Simulation summary

Calculations on O vacancy in the vicinity of the a-InGaZn4O7/a-Al2O3 interface (2.2 Å into the amorphous InGaZn4O7 from interface 1) with HSE06 (remark: one site in one model; a metastable level; the glass itself may hold the carrier; this method missed its lab check) yield a +1/0 CTL referenced to the VBM of amorphous InGaZn4O7 of 1.64 eV.
Calculations on O vacancy in the vicinity of the a-InGaZn4O7/a-HfO2 interface (1.0 Å into the amorphous HfO2 from interface 1, at a site bonded to 2 Hf + 1 Zn) with TASK (remark: one site in one model; one charge is only metastable; the defect moves or rebonds away from this site; not converged with the cell's size; a lower structure may be missing; the same calculation in HSE06 missed its lab check) yield a +2/0 CTL referenced to the VBM of amorphous InGaZn4O7 of 3.23 eV.